First-principles data

Hf<sub>2</sub>ReMn<sub>3</sub> [R-3m] by GGA-PBEsol -> lowest optical phonon at the zone centre (negative if imaginary) 107.8 cm⁻¹
Hf3S5Te [P3m1] by r2SCAN+D3(BJ) -> density 6.468 g/cm³, mean distance to the nearest neighbour 2.572 Å, lattice constant a 3.668 Å, mean distance from the Hf site to its first shell of neighbours 2.538 Å